Compound	System	Functional	Remark	Electric quadrupole coupling constant C_Q of the O-17 nucleus [MHz]
amorphous InGaZnO4 (cooled at 270 K/ps)	O atom (bonded to 2 In and 1 Zn; 3.69 Å from the defect) at an O vacancy (charge 0; the missing O was bonded to 2 In and 1 Ga; nearest metals In at 1.0 Å, In at 2.2 Å, Ga at 2.9 Å, Ga at 3.4 Å and Zn at 3.7 Å)	HSE06 on r2SCAN geometries	such values missed their lab check; a learned potential made the glass; the structure isn't a minimum in HSE06	5.74